We ran DFT-r2SCAN on monoclinic Al3Au9Sr2 [C2/c] and found that its Bader partial charge averaged over Sr sites is 1.44 e, its Bader partial charge averaged over Au sites is -0.93 e and its Bader partial charge averaged over Al sites is 1.84 e.